formula	symmetry	theory	remark	magnetization M [μ_B/atom]
In3Zr4SnTe4	#115	DFT-r2SCAN	-	0.00
PbHf2O6	#60	DFT-r2SCAN	-	0.00
Sr3Ta4O12	Im-3	DFT-r2SCAN	-	0.00
zinc-blende cobalt mononitride	-	DFT-r2SCAN	-	0.00
Ti8Ga4N	#47	DFT-r2SCAN	the magnetic order is undecided	0.34
TaWCo6	#187	DFT-PBEsol	-	0.00
Ti3Zn	#221	DFT-r2SCAN	-	0.00
BeGeN2	#92	DFT-r2SCAN	-	0.00
YMgPt	P-62m	DFT-r2SCAN	-	0.00
BeZn2P2	#122	DFT-r2SCAN	-	0.00
WMoC2	#187	DFT-r2SCAN	-	0.00
Ti9Re7Ni2	#65	DFT-r2SCAN	-	0.00
Sc5Cu2Bi	#123	DFT-r2SCAN	-	0.00
KZr2N3	P-3m1	DFT-r2SCAN	-	0.00
YZr8Al3	#123	DFT-r2SCAN	-	0.00
Ti3OsB4	#47	DFT-r2SCAN	-	0.00
Ti4GeC5	#156	DFT-r2SCAN	-	0.00
Lu2Mo4Ga3C3	#63	DFT-r2SCAN	-	0.00
Ti3Ta5C4	#26	DFT-r2SCAN	-	0.00
BiScHf2O8	#44	DFT-r2SCAN	-	0.00
Zn2MnO3	Cmc21	DFT-r2SCAN	-	0.00
cubic hafnium dioxide	#225	DFT-r2SCAN	-	0.00
Nb3In	#123	DFT-r2SCAN	-	0.00
Ca4Ge3Si	#25	DFT-r2SCAN	-	0.00
L12 Ni3Ge	#221	DFT-r2SCAN	-	0.00
Th4Cr2Ni2Si6CSe2	I4/mmm	DFT-r2SCAN	the magnetic order is undecided	0.19
Mg4As2O9	P-3c1	DFT-r2SCAN	-	0.00
Zr2OsZn	#225	DFT-r2SCAN	-	0.00
Li2TaIr4Al	#123	DFT-r2SCAN	-	0.00
KY2NiC5	#31	DFT-r2SCAN	-	0.00
TaNiB	#189	DFT-r2SCAN	-	0.00
Ni4RhBe4Si	#83	DFT-r2SCAN	-	0.00